the aqueous cleavage of the Ge-Si bond of Ge(OH)3-SiH3 (a cluster model of SiGe) by HF2⁻ with NH4⁺, 3 further explicit waters, etchant at 1 mol/L, its parts already together, associative path; LC-ωPBE-D3(BJ)/SMD//B3LYP-D4 (remark: this method missed its lab check); Gibbs free energy of association of the separated reactants into the reactant complex at 25 °C: 12.7 kJ mol⁻¹; relative Gibbs energy of TS1 (Ge-F formation, 25 °C, separated reactants taken as zero): 45.5 kJ mol⁻¹; Gibbs free energy of the intermediate (adduct) relative to the separated reactants at 25 °C: 36.4 kJ mol⁻¹; free energy of the second transition state (Ge–Si bond breaking and 2 hydrogen transfers) with respect to the isolated reactants at 25 °C: 175.9 kJ mol⁻¹; ΔG of the product complex vs. separated reactants (25 °C): 13.4 kJ mol⁻¹
Ta(CH₃O)₅* dissociation into Ta(CH₃O)₄* + CH₃O* on the nitrogen-terminated (101̄1) surface of ε-TaN; rev-vdW-DF2 (remark: this method missed its lab check); activation barrier relative to the adsorbed reactant: 0.42 eV; transition-state energy referenced to the vapor-phase reactant: -4.17 eV
adsorbed SiH₄ reacting with adsorbed Cl to give adsorbed SiH₃ plus adsorbed HCl on the Si-terminated (110) surface of Mo₃Si precovered with 8.9 Cl per nm², slab cell with a surface area of 1.35 nm²; harmonic transition-state theory on r2SCAN+rVV10//rev-vdW-DF2 (remark: the same calculation in rev-vdW-DF2 missed its lab check on clean surfaces' barriers; the layer rearranges into a higher form than its reference, and a lower one may exist); log10 of the forward rate constant in site⁻¹ s⁻¹ at 200 °C and unit coverages: -12.6; log10 of the forward rate constant in site⁻¹ s⁻¹ at 300 °C and unit coverages: -8.6; log10 of the forward rate constant in site⁻¹ s⁻¹ at 400 °C and unit coverages: -5.8; base-10 logarithm of the per-site reverse rate constant in s⁻¹ at 300 °C and unit coverages: -3.9
hexagonal hafnium diboride [P6/mmm, #191], Pt dopant on a Hf site (Pt_Hf); RPBE on r2SCAN geometries (remark: not checked against measurements; may not be converged with the cell's size); heat of solution of platinum (references: bulk Pt and bulk Hf): 5.33 eV
GaS multilayer of 4 layers stacked AbbA-CaaC-BccB-CbbC, stacking listed bottom to top, anions in uppercase; HSE06 on r2SCAN+rVV10 geometries (remark: not checked against measurements); computed E_gap: 2.5 eV
AlHF₂* dissociation to AlF₂* + H* on the RuAl(110) surface exposing both Al and Ru; rev-vdW-DF2 (remark: this method missed its lab check; the top lies below the separated reactants or products); activation barrier relative to the adsorbed reactant: 0.09 eV; transition-state energy referenced to the vapor-phase reactant: -2.61 eV
reaction MoCp(CO)2(NO)* → Mo(cyclo[CCHCHCHCH])(CO)2(NO)* + H* on Mo(321) precovered with 10.8 H per nm², slab cell with a surface area of 1.67 nm²; harmonic transition-state theory on r2SCAN+rVV10//rev-vdW-DF2 (remark: the same calculation in rev-vdW-DF2 missed its lab check on clean surfaces' barriers; an adsorbed state may be short-lived; may be too fast, as any rise to the separated fragments isn't counted); log₁₀ of the forward rate constant kf (s⁻¹) at 200 °C: -2.0; log₁₀ of the forward rate constant kf (s⁻¹) at 300 °C: 0.5; log₁₀ of the forward rate constant kf (s⁻¹) at 400 °C: 2.2
a-In–Ga–Zn–O with cation ratio In:Ga:Zn = 5:1:6, In atom (bonded to 6 O; 3.55 Å from the defect) at an O vacancy with one H 2.0 Å away (charge -1; as H on metal; the missing O was bonded to 1 In, 1 Ga and 1 Zn; the metals nearest to the vacant site are Zn at 1.6 Å, Ga at 1.7 Å, In at 2.3 Å, Zn at 3.4 Å and In at 3.4 Å); LAK on r2SCAN geometries (remark: such values missed their lab check, which had only other elements; a learned potential made the glass; it may ionize in a larger cell; metals trap two of the electrons, and in HSE06 such forms are almost never as stable as charge +1); ¹¹⁵In NQCC (C_Q): -299 MHz
zinc(II) oxide, Cu dopant on a Zn site paired with a Li dopant on a Zn site (Cu_Zn–Li_Zn), charge -1, spin 1/2, about Cs symmetry, nucleus: Zn with 4 O at 1.94 to 1.99 Å, 3.13 Å from the atom with the most spin, mean of 2 alike; HSE06 (remark: the isotropic part lacks core polarization); ⁶⁷Zn principal hyperfine coupling constant (smallest in magnitude): -2.50 MHz; zinc-67 hyperfine interaction along the principal axis of intermediate coupling strength: -2.56 MHz; largest-magnitude principal value of the ⁶⁷Zn hyperfine tensor: -3.50 MHz
single adatom of W on Cu(111) with one quarter of its top-layer sites taken by Zr; r2SCAN+rVV10 (remark: not checked against measurements; the adatom is metastable, as it's lower once it enters or rearranges the surface; the added element's arrangement is assumed); lowest hopping diffusion barrier: 0.076 eV
tetragonal (P42/nmc) ZrO₂ with N on 3.12% and Cl on 3.12% of the anion sites, supercell of Zr₃₂O₆₀N₂Cl₂, σij = 0 for all components; LDA (remark: not checked against measurements; the tetragonal cell is distorted, and is tetragonal only on average); mean electronic dielectric constant: 5.68
inward diffusion of H at the Ti(0001) surface, 1.9 H atoms/nm², from its most stable site up to 2.15 Å deep to that 2.15 to 4.3 Å deep; r2SCAN+rVV10 on rescaled rev-vdW-DF2 geometries (remark: the same calculation in rev-vdW-DF2 missed its lab check; magnetic, but relaxed without spin); zero-point-exclusive overall barrier height: 0.54 eV